First-principles data

* As4GeSi2 (I-42m): DFT-r2SCAN mean phonon frequency (Ge) 186 cm-1, mean phonon frequency (Si) 322 cm-1, mean phonon frequency (As) 164 cm-1